Crystal  Symmetry  System  Theory  Density of states within about 0.4 eV of the Fermi level [states/eV per atom]
Te6Zr5  No. 164  Hf atom occupying a Zr lattice site (site 4 of 4), substituted fraction x = 1/15  rev-vdW-DF2  0.615